First-principles data

[r²SCAN] Mo-Pt-Cu compound MoPt3Cu2 (P4/mmm), (101) face, 10.7 Å thick: average nearest-neighbor distance = 2.572 Å, film thickness t from the outermost nuclear positions = 10.44 Å, shortest interatomic distance = 2.448 Å
[GGA-PBEsol] La-Ni-Sn compound La2NiSn4 (Amm2), (010) face, 9.0 Å thick: average nearest-neighbor distance = 2.774 Å, film thickness t from the outermost nuclear positions = 7.328 Å, shortest interatomic distance = 2.422 Å